First-principles data

KV2Br6 in P-31m, ferromagnetic order | r2SCAN | unit-cell edge length a: 6.734 Å | lattice parameter c: 7.204 Å | density ρ: 3.641 g cm⁻³ | avg. NN distance rNN: 2.666 Å
In2Al5P5Sb2 in R3m, +3% axial strain in the [11-20] direction | HSE06 | unit-cell edge length a: 4.094 Å | lattice parameter c: 70.05 Å | density ρ: 3.668 g cm⁻³ | avg. NN distance rNN: 2.462 Å | shortest P–X distance (X in the first shell): 2.356 Å | largest P–ligand distance in the first coordination shell: 2.565 Å